MnZr(AsO₄)₂ in I4̄m2
functional: HSE06
theoretical band gap: 4.28 eV

Am₂AtBr₃ in P6₃mc
functional: HSE06
theoretical band gap: 1.88 eV

BaCaSi in P6̄2m
functional: r2SCAN
theoretical band gap: 0.00 eV

LaInAs in P4/nmm
functional: r²SCAN+rVV10
theoretical band gap: 0.00 eV

EuSnF₇ in P2₁/c
functional: HSE06
theoretical band gap: 5.10 eV

K₅TaO₅ in C2/c
functional: HSE06
theoretical band gap: 4.13 eV

C8H9BCuF6N4 in P4/nbm
functional: HSE06
theoretical band gap: 3.86 eV

Y2Co3Ni in R-3m
functional: r2SCAN
theoretical band gap: 0.00 eV

C₁₃H₁₄ClN₃O₃ in P1̄
functional: HSE06
theoretical band gap: 4.38 eV

Sc4Ru2Cu in R-3m
functional: r2SCAN
theoretical band gap: 0.00 eV

BaZn₃(BO₃)₂F₂ in P3̄
functional: HSE06
theoretical band gap: 5.68 eV

Na₃Bi₂NpTe₆ in C2/m
functional: HSE06
theoretical band gap: 2.23 eV

Sr₆Bi₂AsS in P2₁/c
functional: HSE06
theoretical band gap: 0.00 eV

CrGeON in P4/mmm
functional: HSE06
theoretical band gap: 0.00 eV

CaTb2Te4 in P2/m
functional: HSE06
remark: 4f levels left out
theoretical band gap: 1.14 eV

Mn₆Ga₂CN in Fm3̄m
functional: r2SCAN
theoretical band gap: 0.00 eV

C₁₉H₁₆N₄S in P1̄
functional: HSE06
theoretical band gap: 2.30 eV

Ni₁₄PdPt in Amm2
functional: HSE06
theoretical band gap: 0.00 eV

GdInTe₂ in R3̄m
functional: r²SCAN+rVV10
theoretical band gap: 0.17 eV

MnInZrF₇ in Cmcm
functional: HSE06
theoretical band gap: 5.06 eV

Y₄ZnGa₃ in Pmm2
functional: r2SCAN
theoretical band gap: 0.00 eV

CaGaAlS₄ in Cmcm
functional: r2SCAN
theoretical band gap: 2.06 eV

AcTh₂GeN₅ in I4/mcm
functional: HSE06
theoretical band gap: 2.78 eV

C10H9Cl2N3O5 in P-1
functional: HSE06
theoretical band gap: 2.03 eV

TlMoO₂F₃ in Imma
functional: HSE06
theoretical band gap: 4.34 eV

Sc₂Mg₂Ti in I4/mmm
functional: r2SCAN
theoretical band gap: 0.00 eV

K₃Fe₂H₉ in P6₃/mmc
functional: r2SCAN
theoretical band gap: 0.89 eV

KHgAuSe2 in P2/c
functional: HSE06
theoretical band gap: 1.99 eV

C₄H₈CuN₂O₆ in P2₁/c
functional: r²SCAN+rVV10
theoretical band gap: 1.52 eV

CuV₂Se₄ in Pm
functional: HSE06
theoretical band gap: 0.00 eV

dimanganese nitride (Mn₂N) in P4₂/mnm
functional: HSE06
theoretical band gap: 0.00 eV

CaCo2O4 in Pnma
functional: HSE06
theoretical band gap: 3.55 eV